Relaxed structures from a DFT study of S substituting for Cu at the coincidence interface of Al-terminated θ-CuAl2(001) with Ta-terminated WC-type TaN(0001)

They can include metastable forms and reference structures, such as a clean host or a free molecule. Learned potentials proposed many of the starting structures, and made any amorphous part.

A periodic cell (Al62Cu30N45STa60), relaxed in r2SCAN with the first 48 atoms held:
198
Lattice="6.0007 6.0007 0 -12.0015 6.0007 0 -0.9272 -0.064 23.9931" pbc="T T T"
Cu -1.676 2.666 0.045
Cu 0.016 4.354 0.049
Al -8.408 5.082 0.227
Al -3.831 6.52 0.214
Al -1 6.489 0.239
Al 1.745 6.916 0.224
Al -7.107 9.763 0.186
Al -3.812 3.678 0.258
Al -6.543 7.135 0.324
Al -4.467 9.224 0.326
Al 0.644 2.031 0.43
Al 2.367 4.183 0.426
Al 4.484 6.301 0.42
Al -0.233 8.9 1.346
N -9.531 5.256 20.32
N -7.523 7.259 20.347
N -5.535 9.249 20.348
N -1.137 2.862 20.418
N -3.934 3.651 20.368
N -6.737 4.447 20.389
N 0.883 4.844 20.41
N -1.928 5.659 20.368
N -12.331 6.046 20.366
N -4.745 6.469 20.356
N 2.879 6.842 20.411
N 0.071 7.654 20.395
N -10.321 8.055 20.365
N -2.721 8.462 20.39
N -8.333 10.058 20.376
Ta -4.314 2.047 21.843
Ta -5.137 4.861 21.806
Ta -7.973 5.676 21.791
Ta -0.339 6.023 21.839
Ta -10.721 6.429 21.774
Ta -3.154 6.846 21.805
Ta -8.712 8.436 21.81
Ta -3.969 9.682 21.793
Ta -6.727 10.421 21.815
Ta -1.525 1.22 21.89
Ta 0.488 3.234 21.888
Ta -2.366 4.076 21.852
Ta 2.478 5.23 21.939
Ta -5.948 7.657 21.87
Ta -1.124 8.832 21.93
Cu -6.841 4.748 23.86
Cu -3.059 8.53 23.858
Cu -11.805 5.641 23.961
Cu -9.945 7.494 23.956
Cu -2.828 2.001 1.949
Cu -8.157 8.417 1.93
Cu -5.747 10.854 1.925
Cu 0.647 5.495 1.96
Cu -5.273 5.283 2.057
Cu -2.565 8.016 2.078
Al -1.289 3.95 2.451
Al -9.643 6.318 2.532
Al -0.53 1.156 2.984
Al 1.529 3.164 3.003
Al -7.688 4.379 3.267
Al -3.221 5.995 3.344
Al 2.514 6.135 3.323
Al -6.37 7.242 3.253
Al -4.455 9.166 3.277
Al -7.628 10.32 3.293
Al -4.57 3.144 3.354
Al -0.494 7.21 3.378
Cu -8.488 8.09 4.244
Cu -5.441 11.24 4.246
Cu -2.474 2.223 4.283
Cu 0.424 5.094 4.293
Cu -5.486 5.234 4.423
Cu -2.488 8.179 4.48
Al -0.418 3.05 5.434
Al -10.478 7.206 5.363
Al -6.456 9.189 5.436
Al 2.594 4.158 5.468
Al -3.386 4.272 5.479
Al 4.486 6.166 5.497
Al -6.498 3.2 5.55
Al -7.531 6.094 5.623
Al 1.379 7.169 5.56
Al -4.519 7.291 5.625
Al -3.468 10.222 5.709
Al -1.509 6.132 5.778
Cu -2.538 2.191 6.645
Cu -8.441 8.153 6.648
Cu 0.631 4.995 6.672
Cu -5.492 11.321 6.657
Cu -5.4 5.186 6.804
Cu -2.482 8.265 6.937
Cu -5.036 9.02 7.483
Al -4.803 2.897 7.685
Al 1.465 2.875 7.731
Al -7.463 10.149 7.907
Al 2.523 6.063 7.952
Al -9.459 6.194 7.97
Cu -0.824 3.346 8.074
Al -7.477 4.341 8.055
Al -2.874 4.721 8.133
Al -0.712 0.912 8.174
Al -6.624 7.136 8.153
Al -3.933 7.151 8.53
Al -0.296 5.588 8.729
S -0.544 7.829 8.753
Cu -2.777 2.249 8.973
Cu -5.347 10.971 8.997
Cu -8.631 8.317 9.091
Cu -5.228 5.047 9.154
Al 1.655 2.048 10.819
Al -1.153 2.861 10.762
Al -3.896 3.581 10.79
Al 3.666 4.058 10.822
Al -6.901 4.447 10.84
Al -9.595 5.254 10.783
Al -5.532 9.295 10.796
Al -0.341 0.08 10.895
Al 0.879 4.849 10.902
Al -2.019 5.648 10.902
Al -4.768 6.573 10.934
Al 2.83 6.842 10.853
Al -7.514 7.21 10.874
Al -2.795 8.469 10.888
Al 0.013 7.659 10.969
Ta -1.536 1.252 13.132
Ta -4.346 2.045 13.124
Ta 0.457 3.246 13.106
Ta -2.337 4.042 13.112
Ta -5.141 4.846 13.128
Ta 2.466 5.252 13.127
Ta -7.942 5.662 13.11
Ta -10.726 6.451 13.119
Ta -5.946 7.672 13.118
Ta -1.148 8.855 13.138
Ta -3.939 9.656 13.137
Ta -6.738 10.456 13.126
Ta -0.344 6.043 13.162
Ta -3.138 6.848 13.16
Ta -8.741 8.464 13.151
N -1.145 2.86 14.594
N -3.947 3.659 14.591
N -6.746 4.464 14.59
N 0.86 4.855 14.599
N -9.544 5.264 14.589
N -1.946 5.656 14.607
N -12.345 6.063 14.591
N -4.75 6.458 14.595
N 2.856 6.86 14.598
N -7.543 7.264 14.59
N 0.049 7.66 14.608
N -10.349 8.071 14.592
N -2.747 8.463 14.603
N -5.546 9.268 14.593
N -8.349 10.068 14.598
Ta -1.539 1.256 16.038
Ta -4.339 2.053 16.04
Ta 0.461 3.256 16.037
Ta -2.338 4.052 16.037
Ta -5.137 4.852 16.029
Ta 2.462 5.257 16.042
Ta -7.937 5.657 16.023
Ta -0.337 6.053 16.046
Ta -10.74 6.459 16.024
Ta -3.138 6.853 16.039
Ta -5.938 7.656 16.027
Ta -8.739 8.459 16.03
Ta -1.136 8.854 16.04
Ta -3.938 9.657 16.028
Ta -6.739 10.46 16.029
N -1.138 2.856 17.497
N -3.938 3.653 17.49
N -6.737 4.453 17.484
N 0.864 4.855 17.501
N -9.538 5.258 17.47
N -1.936 5.654 17.493
N -12.343 6.061 17.481
N -4.739 6.456 17.482
N 2.863 6.856 17.5
N -7.537 7.258 17.474
N 0.064 7.656 17.497
N -10.342 8.063 17.481
N -2.733 8.457 17.487
N -5.539 9.258 17.476
N -8.342 10.063 17.486
Ta -2.331 4.051 18.945
Ta -5.133 4.85 18.932
Ta -7.93 5.651 18.917
Ta -10.735 6.456 18.915
Ta -3.13 6.853 18.934
Ta -5.932 7.653 18.925
Ta -8.732 8.456 18.927
Ta -3.929 9.652 18.919
Ta -6.734 10.454 18.928
Ta -1.532 1.254 18.957
Ta -4.332 2.048 18.95
Ta 0.467 3.253 18.957
Ta 2.469 5.253 18.961
Ta -0.328 6.052 18.951
Ta -1.13 8.852 18.956

A periodic cell (Al62Cu31N45Ta60), relaxed in r2SCAN with the first 48 atoms held:
198
Lattice="6.0007 6.0007 0 -12.0015 6.0007 0 -0.9272 -0.064 23.9931" pbc="T T T"
Cu -1.676 2.666 0.045
Cu 0.016 4.354 0.049
Al -8.408 5.082 0.227
Al -3.831 6.52 0.214
Al -1 6.489 0.239
Al 1.745 6.916 0.224
Al -7.107 9.763 0.186
Al -3.812 3.678 0.258
Al -6.543 7.135 0.324
Al -4.467 9.224 0.326
Al 0.644 2.031 0.43
Al 2.367 4.183 0.426
Al 4.484 6.301 0.42
Al -0.233 8.9 1.346
N -9.531 5.256 20.32
N -7.523 7.259 20.347
N -5.535 9.249 20.348
N -1.137 2.862 20.418
N -3.934 3.651 20.368
N -6.737 4.447 20.389
N 0.883 4.844 20.41
N -1.928 5.659 20.368
N -12.331 6.046 20.366
N -4.745 6.469 20.356
N 2.879 6.842 20.411
N 0.071 7.654 20.395
N -10.321 8.055 20.365
N -2.721 8.462 20.39
N -8.333 10.058 20.376
Ta -4.314 2.047 21.843
Ta -5.137 4.861 21.806
Ta -7.973 5.676 21.791
Ta -0.339 6.023 21.839
Ta -10.721 6.429 21.774
Ta -3.154 6.846 21.805
Ta -8.712 8.436 21.81
Ta -3.969 9.682 21.793
Ta -6.727 10.421 21.815
Ta -1.525 1.22 21.89
Ta 0.488 3.234 21.888
Ta -2.366 4.076 21.852
Ta 2.478 5.23 21.939
Ta -5.948 7.657 21.87
Ta -1.124 8.832 21.93
Cu -6.841 4.748 23.86
Cu -3.059 8.53 23.858
Cu -11.805 5.641 23.961
Cu -9.945 7.494 23.956
Cu -8.194 8.467 1.945
Cu -5.741 10.873 1.938
Cu -2.827 2.024 1.96
Cu -5.291 5.343 2.042
Cu 0.666 5.498 1.998
Cu -2.551 8.075 2.092
Al -1.281 3.977 2.442
Al -9.646 6.376 2.516
Al -0.531 1.193 2.986
Al 1.528 3.231 3.062
Al -7.662 4.451 3.247
Al -6.359 7.334 3.24
Al -4.536 3.22 3.328
Al -3.214 6.055 3.311
Al -4.422 9.239 3.303
Al -7.611 10.37 3.323
Al 2.547 6.187 3.375
Al -0.448 7.259 3.395
Cu -2.422 2.309 4.308
Cu -8.47 8.18 4.28
Cu -5.408 11.325 4.263
Cu 0.486 5.199 4.39
Cu -5.462 5.322 4.404
Cu -2.439 8.259 4.484
Al -3.376 4.345 5.437
Al -10.475 7.31 5.428
Al -6.404 3.267 5.52
Al 4.524 6.295 5.547
Al -6.422 9.266 5.463
Al -0.368 3.193 5.556
Al 2.608 4.291 5.557
Al -7.516 6.185 5.606
Al 1.467 7.287 5.612
Al -4.461 7.377 5.638
Al -1.484 6.192 5.711
Al -3.454 10.275 5.716
Cu -2.449 2.381 6.699
Cu -8.419 8.252 6.679
Cu -5.471 11.389 6.677
Cu 0.62 5.176 6.844
Cu -5.323 5.282 6.772
Cu -2.346 8.304 6.923
Cu -4.995 9.045 7.514
Al 1.514 3.063 7.825
Al -7.476 4.535 7.848
Al -5.049 2.78 7.88
Al -7.442 10.255 7.938
Al -3.004 4.645 8.047
Al 2.588 6.204 7.96
Al -9.462 6.323 7.997
Al -0.601 1.136 8.163
Al -6.557 7.183 8.181
Al -0.813 6.332 8.402
Cu -0.714 3.737 8.499
Al -3.711 7.202 8.589
Cu -2.764 2.336 8.994
Cu -5.307 11.03 8.996
Cu -5.24 5.056 9.12
Cu -8.57 8.373 9.111
Cu -1.245 8.556 9.131
Al 1.647 2.045 10.788
Al -1.201 2.84 10.83
Al -3.942 3.605 10.811
Al 3.633 4.085 10.816
Al -6.876 4.408 10.817
Al 0.743 4.82 10.777
Al -9.619 5.257 10.809
Al 2.785 6.84 10.822
Al -5.554 9.288 10.762
Al -0.358 0.081 10.883
Al -1.998 5.658 10.863
Al -4.779 6.534 10.927
Al -7.496 7.172 10.855
Al 0.05 7.567 10.897
Al -2.849 8.43 10.93
Ta -1.553 1.239 13.123
Ta -4.356 2.039 13.12
Ta 0.455 3.24 13.099
Ta -2.346 4.039 13.116
Ta -5.152 4.83 13.13
Ta 2.445 5.24 13.106
Ta -7.952 5.636 13.095
Ta -0.352 6.027 13.146
Ta -10.738 6.447 13.117
Ta -5.952 7.656 13.112
Ta -8.745 8.446 13.134
Ta -3.947 9.646 13.131
Ta -6.745 10.442 13.111
Ta -3.145 6.828 13.155
Ta -1.147 8.828 13.156
N -1.151 2.85 14.587
N -3.955 3.649 14.591
N -6.755 4.449 14.591
N 0.855 4.844 14.589
N -9.551 5.254 14.582
N -1.948 5.647 14.606
N -12.352 6.055 14.583
N -4.759 6.449 14.594
N 2.846 6.848 14.59
N -7.55 7.25 14.58
N 0.047 7.645 14.605
N -10.352 8.062 14.585
N -2.751 8.45 14.602
N -5.554 9.259 14.587
N -8.359 10.058 14.582
Ta -1.544 1.248 16.032
Ta -4.343 2.044 16.037
Ta 0.457 3.248 16.031
Ta -2.342 4.044 16.035
Ta -5.143 4.845 16.029
Ta 2.457 5.248 16.034
Ta -7.943 5.648 16.019
Ta -0.341 6.044 16.043
Ta -10.745 6.452 16.019
Ta -3.143 6.845 16.038
Ta -5.944 7.648 16.022
Ta -8.744 8.451 16.021
Ta -1.141 8.845 16.039
Ta -3.944 9.649 16.024
Ta -6.746 10.453 16.021
N -1.141 2.85 17.494
N -3.941 3.647 17.488
N -6.741 4.447 17.482
N 0.862 4.849 17.497
N -9.542 5.252 17.466
N -1.939 5.648 17.491
N -12.347 6.055 17.476
N -4.743 6.451 17.48
N 2.86 6.85 17.496
N -7.541 7.253 17.47
N 0.061 7.649 17.496
N -10.345 8.058 17.476
N -2.737 8.451 17.485
N -5.543 9.253 17.471
N -8.345 10.057 17.48
Ta -4.333 2.045 18.949
Ta -2.333 4.048 18.944
Ta -5.135 4.847 18.932
Ta -7.932 5.648 18.915
Ta -0.329 6.049 18.95
Ta -10.737 6.453 18.913
Ta -3.132 6.85 18.933
Ta -5.934 7.651 18.924
Ta -8.734 8.453 18.923
Ta -3.931 9.649 18.917
Ta -6.736 10.452 18.924
Ta -1.534 1.251 18.955
Ta 0.465 3.25 18.954
Ta 2.467 5.25 18.958
Ta -1.132 8.849 18.955

A periodic cell (Al62Cu30N45STa60), relaxed in r2SCAN with the first 48 atoms held:
198
Lattice="6.0007 6.0007 0 -12.0015 6.0007 0 -0.9272 -0.064 23.9931" pbc="T T T"
Cu -1.676 2.666 0.045
Cu 0.016 4.354 0.049
Al -8.408 5.082 0.227
Al -3.831 6.52 0.214
Al -1 6.489 0.239
Al 1.745 6.916 0.224
Al -7.107 9.763 0.186
Al -3.812 3.678 0.258
Al -6.543 7.135 0.324
Al -4.467 9.224 0.326
Al 0.644 2.031 0.43
Al 2.367 4.183 0.426
Al 4.484 6.301 0.42
Al -0.233 8.9 1.346
N -9.531 5.256 20.32
N -7.523 7.259 20.347
N -5.535 9.249 20.348
N -1.137 2.862 20.418
N -3.934 3.651 20.368
N -6.737 4.447 20.389
N 0.883 4.844 20.41
N -1.928 5.659 20.368
N -12.331 6.046 20.366
N -4.745 6.469 20.356
N 2.879 6.842 20.411
N 0.071 7.654 20.395
N -10.321 8.055 20.365
N -2.721 8.462 20.39
N -8.333 10.058 20.376
Ta -4.314 2.047 21.843
Ta -5.137 4.861 21.806
Ta -7.973 5.676 21.791
Ta -0.339 6.023 21.839
Ta -10.721 6.429 21.774
Ta -3.154 6.846 21.805
Ta -8.712 8.436 21.81
Ta -3.969 9.682 21.793
Ta -6.727 10.421 21.815
Ta -1.525 1.22 21.89
Ta 0.488 3.234 21.888
Ta -2.366 4.076 21.852
Ta 2.478 5.23 21.939
Ta -5.948 7.657 21.87
Ta -1.124 8.832 21.93
Cu -6.841 4.748 23.86
Cu -3.059 8.53 23.858
Cu -11.805 5.641 23.961
Cu -9.945 7.494 23.956
Cu -8.194 8.426 1.937
Cu -5.772 10.894 1.923
Cu -2.848 2.057 1.951
Cu 0.639 5.501 1.962
Cu -5.368 5.314 2.073
Cu -2.618 8.057 2.059
Al -1.338 4.015 2.462
Al -9.67 6.339 2.533
Al -0.556 1.203 2.977
Al 1.49 3.2 3.007
Al -7.703 4.424 3.244
Al -7.686 10.361 3.248
Al -3.303 6.033 3.302
Al 2.518 6.177 3.296
Al -6.439 7.249 3.282
Al -0.505 7.253 3.325
Al -4.518 9.21 3.254
Al -4.576 3.213 3.37
Cu -2.472 2.293 4.294
Cu 0.437 5.144 4.314
Cu -8.571 8.112 4.258
Cu -5.486 11.294 4.251
Cu -2.556 8.248 4.424
Cu -5.514 5.26 4.471
Al -10.574 7.27 5.448
Al -6.571 9.25 5.353
Al -6.535 3.214 5.522
Al -0.429 3.177 5.545
Al 2.509 4.209 5.504
Al -3.367 4.361 5.538
Al -1.513 6.22 5.53
Al 4.45 6.232 5.491
Al 1.407 7.166 5.496
Al -7.577 6.092 5.634
Al -4.639 7.35 5.584
Al -3.532 10.252 5.696
Cu -2.44 2.269 6.669
Cu -8.497 8.149 6.675
Cu -5.565 11.319 6.659
Cu 0.516 5.167 6.796
Cu -5.362 5.202 6.941
Cu -2.562 8.252 6.855
Al -4.725 2.822 7.456
Cu -5.479 8.953 7.46
Al -7.69 10.245 7.824
Al 1.47 3.117 7.872
Al 2.515 6.184 7.929
Al -7.356 4.193 8.048
Al -9.567 6.192 7.973
Al -0.606 1.169 8.115
Al -1.318 6.208 8.095
Al -6.738 6.893 8.261
Al -4.052 7.221 8.449
Cu -0.818 3.779 8.462
Al -3.36 4.688 8.532
S -0.274 8.048 8.889
Cu -3.588 9.698 8.856
Cu -2.765 2.32 8.997
Cu -5.624 11.003 9.002
Cu -8.636 8.262 9.1
Al 1.647 2.036 10.816
Al -1.177 2.838 10.83
Al 0.764 4.808 10.788
Al -9.621 5.279 10.834
Al -4.745 6.357 10.825
Al 2.791 6.836 10.838
Al -5.497 9.229 10.793
Al -8.317 10.052 10.777
Al -0.372 0.127 10.923
Al -3.904 3.591 10.898
Al -6.878 4.477 10.858
Al -1.959 5.607 10.881
Al -7.491 7.174 10.883
Al -2.781 8.441 10.897
Al 0.056 7.631 11.038
Ta -1.541 1.24 13.138
Ta -4.333 2.036 13.15
Ta 0.471 3.233 13.109
Ta -2.323 4.036 13.141
Ta -5.144 4.833 13.123
Ta 2.465 5.232 13.103
Ta -7.95 5.648 13.122
Ta -10.729 6.44 13.129
Ta -3.139 6.834 13.14
Ta -5.929 7.646 13.1
Ta -8.731 8.447 13.138
Ta -1.15 8.848 13.139
Ta -3.94 9.642 13.149
Ta -6.732 10.439 13.124
Ta -0.334 6.028 13.154
N -1.138 2.849 14.6
N -3.943 3.653 14.602
N -6.747 4.454 14.594
N 0.865 4.844 14.591
N -9.547 5.255 14.598
N -1.937 5.652 14.607
N -12.345 6.052 14.592
N -4.745 6.446 14.59
N 2.858 6.843 14.6
N -7.538 7.254 14.586
N 0.055 7.648 14.61
N -10.341 8.059 14.591
N -2.744 8.449 14.601
N -5.548 9.254 14.59
N -8.347 10.057 14.588
Ta -1.536 1.247 16.041
Ta -4.336 2.045 16.045
Ta 0.465 3.248 16.038
Ta -2.334 4.045 16.042
Ta -5.136 4.845 16.032
Ta 2.465 5.248 16.038
Ta -7.936 5.649 16.026
Ta -0.333 6.045 16.046
Ta -10.739 6.451 16.028
Ta -3.135 6.845 16.035
Ta -5.936 7.647 16.023
Ta -8.736 8.45 16.027
Ta -1.135 8.846 16.041
Ta -3.937 9.648 16.028
Ta -6.739 10.451 16.027
N -1.135 2.851 17.499
N -3.936 3.648 17.492
N -6.736 4.447 17.485
N 0.867 4.849 17.5
N -9.537 5.252 17.471
N -1.934 5.65 17.494
N -12.343 6.055 17.482
N -4.738 6.451 17.48
N 2.865 6.849 17.5
N -7.535 7.253 17.473
N 0.065 7.651 17.498
N -10.339 8.057 17.481
N -2.732 8.45 17.486
N -5.539 9.251 17.474
N -8.34 10.056 17.484
Ta -2.33 4.048 18.947
Ta -5.132 4.848 18.933
Ta -7.929 5.648 18.917
Ta -10.734 6.453 18.916
Ta -3.129 6.85 18.933
Ta -5.931 7.65 18.925
Ta -8.731 8.453 18.926
Ta -3.928 9.649 18.919
Ta -6.733 10.451 18.927
Ta -1.532 1.251 18.958
Ta -4.331 2.045 18.952
Ta 0.468 3.25 18.957
Ta 2.47 5.25 18.96
Ta -0.327 6.049 18.951
Ta -1.129 8.849 18.956

A periodic cell (Al62Cu30N45STa60), relaxed in r2SCAN with the first 48 atoms held:
198
Lattice="6.0007 6.0007 0 -12.0015 6.0007 0 -0.9272 -0.064 23.9931" pbc="T T T"
Cu -1.676 2.666 0.045
Cu 0.016 4.354 0.049
Al -8.408 5.082 0.227
Al -3.831 6.52 0.214
Al -1 6.489 0.239
Al 1.745 6.916 0.224
Al -7.107 9.763 0.186
Al -3.812 3.678 0.258
Al -6.543 7.135 0.324
Al -4.467 9.224 0.326
Al 0.644 2.031 0.43
Al 2.367 4.183 0.426
Al 4.484 6.301 0.42
Al -0.233 8.9 1.346
N -9.531 5.256 20.32
N -7.523 7.259 20.347
N -5.535 9.249 20.348
N -1.137 2.862 20.418
N -3.934 3.651 20.368
N -6.737 4.447 20.389
N 0.883 4.844 20.41
N -1.928 5.659 20.368
N -12.331 6.046 20.366
N -4.745 6.469 20.356
N 2.879 6.842 20.411
N 0.071 7.654 20.395
N -10.321 8.055 20.365
N -2.721 8.462 20.39
N -8.333 10.058 20.376
Ta -4.314 2.047 21.843
Ta -5.137 4.861 21.806
Ta -7.973 5.676 21.791
Ta -0.339 6.023 21.839
Ta -10.721 6.429 21.774
Ta -3.154 6.846 21.805
Ta -8.712 8.436 21.81
Ta -3.969 9.682 21.793
Ta -6.727 10.421 21.815
Ta -1.525 1.22 21.89
Ta 0.488 3.234 21.888
Ta -2.366 4.076 21.852
Ta 2.478 5.23 21.939
Ta -5.948 7.657 21.87
Ta -1.124 8.832 21.93
Cu -6.841 4.748 23.86
Cu -3.059 8.53 23.858
Cu -11.805 5.641 23.961
Cu -9.945 7.494 23.956
Cu -8.205 8.44 1.934
Cu -5.775 10.87 1.922
Cu -2.842 2.008 1.959
Cu 0.641 5.511 1.979
Cu -5.298 5.304 2.053
Cu -2.581 8.01 2.072
Al -1.312 3.976 2.461
Al -9.669 6.338 2.507
Al -0.546 1.182 2.975
Al 1.492 3.218 3.018
Al -6.439 7.23 3.249
Al -4.494 9.155 3.242
Al -7.719 4.385 3.26
Al -3.242 5.974 3.339
Al -7.667 10.332 3.295
Al -4.553 3.204 3.358
Al 2.505 6.161 3.372
Al -0.497 7.252 3.389
Cu -8.567 8.09 4.246
Cu -5.461 11.242 4.238
Cu -2.482 2.263 4.308
Cu 0.428 5.175 4.346
Cu -5.53 5.226 4.414
Cu -2.513 8.199 4.46
Al -0.449 3.175 5.447
Al -10.606 7.227 5.416
Al -6.491 9.104 5.363
Al 2.505 4.205 5.539
Al 4.494 6.201 5.468
Al -6.52 3.2 5.592
Al -3.439 4.301 5.621
Al -7.605 6.045 5.6
Al -4.508 7.233 5.562
Al 1.346 7.291 5.57
Al -1.56 6.174 5.715
Al -3.511 10.179 5.665
Cu -8.591 8.085 6.623
Cu -5.544 11.217 6.639
Cu -2.46 2.297 6.679
Cu -5.43 5.235 6.794
Cu 0.5 5.176 6.817
Cu -2.488 8.243 6.952
Cu -5.115 8.847 7.376
Al 2.634 6.174 7.636
Al 1.322 2.882 7.757
Al -7.503 9.978 7.751
Al -4.737 2.964 7.867
Al -9.531 6.045 7.924
Al -7.354 4.212 8.027
Al -0.643 1.005 8.1
Al -6.67 7.031 8.103
Al -1.126 4.105 8.265
Al -0.801 6.911 8.303
Al -3.775 6.819 8.389
Cu -2.641 2.367 8.962
Cu -8.679 8.118 9.038
Cu -3.506 9.631 8.956
Cu -5.634 10.885 9.017
Cu -5.306 5.019 9.156
S 2.389 5.267 9.797
Al -2.007 5.696 10.748
Al -8.013 9.829 10.727
Al 1.66 2.064 10.823
Al -1.169 2.858 10.807
Al -3.937 3.653 10.753
Al -6.891 4.394 10.846
Al -9.602 5.318 10.816
Al -7.442 7.101 10.816
Al -5.352 9.197 10.806
Al -0.347 0.153 10.914
Al 0.486 4.817 10.901
Al -4.728 6.504 10.912
Al 0.007 7.656 10.86
Al -2.699 8.389 10.89
Al 2.868 7.152 10.955
Ta -1.532 1.244 13.149
Ta -4.368 2.058 13.131
Ta 0.473 3.237 13.117
Ta -2.337 4.051 13.094
Ta -5.135 4.847 13.138
Ta 2.461 5.247 13.143
Ta -7.929 5.652 13.103
Ta -0.345 6.054 13.146
Ta -10.712 6.446 13.126
Ta -3.127 6.837 13.141
Ta -5.938 7.666 13.102
Ta -8.73 8.462 13.122
Ta -1.138 8.848 13.141
Ta -6.723 10.457 13.111
Ta -3.919 9.651 13.152
N -1.144 2.864 14.597
N -3.941 3.658 14.592
N -6.744 4.458 14.594
N 0.867 4.854 14.593
N -9.536 5.265 14.594
N -1.942 5.654 14.602
N -12.336 6.06 14.593
N -4.744 6.46 14.59
N 2.853 6.853 14.599
N -7.535 7.261 14.579
N 0.052 7.654 14.612
N -10.339 8.067 14.589
N -2.736 8.455 14.603
N -5.537 9.262 14.588
N -8.345 10.07 14.586
Ta -1.536 1.254 16.041
Ta -4.335 2.051 16.042
Ta 0.465 3.255 16.038
Ta -2.335 4.051 16.034
Ta -5.134 4.852 16.03
Ta 2.466 5.254 16.041
Ta -7.932 5.656 16.023
Ta -0.334 6.05 16.045
Ta -10.735 6.458 16.026
Ta -3.134 6.851 16.036
Ta -5.933 7.655 16.022
Ta -8.733 8.458 16.023
Ta -1.133 8.852 16.043
Ta -3.932 9.655 16.027
Ta -6.735 10.457 16.024
N -1.136 2.855 17.496
N -3.935 3.652 17.489
N -6.735 4.452 17.484
N 0.866 4.853 17.5
N -9.534 5.257 17.469
N -1.934 5.653 17.491
N -12.341 6.059 17.479
N -4.737 6.456 17.48
N 2.866 6.855 17.5
N -7.534 7.258 17.47
N 0.066 7.654 17.497
N -10.338 8.062 17.478
N -2.731 8.455 17.486
N -5.536 9.257 17.472
N -8.338 10.06 17.482
Ta -2.33 4.05 18.945
Ta -5.131 4.85 18.932
Ta -7.928 5.65 18.916
Ta -10.733 6.455 18.915
Ta -3.129 6.853 18.933
Ta -5.93 7.653 18.924
Ta -8.73 8.455 18.925
Ta -3.928 9.651 18.918
Ta -6.732 10.454 18.926
Ta -1.531 1.253 18.958
Ta -4.331 2.048 18.951
Ta 0.469 3.252 18.957
Ta 2.47 5.252 18.961
Ta -0.327 6.051 18.951
Ta -1.128 8.851 18.956
